{"compound": "clean α-Al2O3(0001) surface", "system": "surface Al atom (bonded to 3 O, and to N of the adsorbate; 0.3 Å above the adsorbate-free surface's top heavy atom) beside intact adsorbed MeNH2, surface coverage 0.73 nm⁻²", "method": "PBEsol ΔSCF on r2SCAN+rVV10 geometries", "Al 2p3/2 core-level shift with respect to the substrate line [eV]": -0.28}
{"compound": "AlN(10-10), with one NH2 on each top Al and one H on each top N", "system": "Al atom (bonded to 2 C and Cl, and to N of the surface) of intact adsorbed AlMe2Cl, coverage 1.08 per nm²", "method": "r2SCAN ΔSCF on r2SCAN+rVV10 geometries", "remark": "its lab check passed, but had no case like this", "Al 2p3/2 core-level shift with respect to the substrate line [eV]": -0.09, "initial-state component of the Al 2p3/2 binding energy shift with respect to the substrate line [eV]": -0.61, "ΔBE_final(Al 2p3/2) vs. substrate peak [eV]": 0.52}